Calculated properties

Be2FrBO3F2 (R32, #155) | LDA | hole effective mass (harmonic mean over directions) 2.277 m0
Pt-Ni-Al compound PtNiAl2 (I-4m2, #119) | TPSS | calculated band gap 0.0 eV
FeGa2Te4 (P-42m) | PBEsol+DMFT (remark: not the ground state) | largest paramagnetic-state d-shell local moment at long times 3.033 μB | max. instantaneous d moment 3.118 μB
niobium arsenide (NbAs2) (C2/m, #12), +1.5% biaxial strain in the (100) plane | r²SCAN | elastic strain energy 6.480 meV per atom | ⟨σ∥⟩ (tension positive) 3.724 GPa
vanadium palladium sulfide (VPdS2) (R-3m, #166) | r²SCAN | formation energy from the elements -0.8 eV atom⁻¹
CGeSi4 (Cm, #8) | r²SCAN | average nearest-neighbor distance at the 4-coordinate C site 2.005 Å
Mg-La-Y-Al compound MgLaYAl (F-43m, #216) | PET-OMAD-S (machine-learned potential) | Hill-averaged shear modulus GH 23.97 GPa | E_VRH 61.52 GPa | elastic modulus C11 59.51 GPa | elastic modulus C12 41.10 GPa | elastic modulus C44 44.50 GPa | ν (Hill average) 0.283
Sr-Zn-Al compound Sr2Zn2Al (Immm, #71) | PET-MAD-S 1.6 (machine-learned potential) | bulk modulus B 37 GPa
Cs2TiSe3 (Cmcm) | PBEsol | Hill-averaged shear modulus GH 10.24 GPa | E_VRH 26.69 GPa | ν (Hill average) 0.303 | longitudinal sound velocity vl (polycrystalline) 2.831 km/s | polycrystalline shear wave velocity 1.504 km/s
Hg5SSe4 (I4/mmm) | HSE06 | bulk modulus B 65 GPa
PtGeSi (F-43m, #216) | MACE-MPA-0 (machine-learned potential) | lowest Γ-point phonon frequency excluding acoustic modes (imaginary reported as negative) 70.99 1/cm
Al2S2Se (Imm2, #44) | PBEsol (remark: doubtful) | static dielectric constant κ 9
Al5N2As3 (Imm2) | PBEsol | cell volume per atom 17 Å3/atom
KNa2CdH5 (Immm) | r²SCAN | effective mass of electrons 0.39 m0
Rb2MnI4 (I4/mmm) | HISS | effective mass of electrons 0.62 m0
Ti-Cu-Al compound Ti2CuAl (Amm2, #38) | r²SCAN | ρ 4.994 g/cm³ | mean NN distance 2.558 Å | unit cell dimension a 3.994 Å | unit-cell parameter b 2.992 Å | c 10.37 Å | average nearest-neighbor distance at the 13-coordinate Ti site 2.865 Å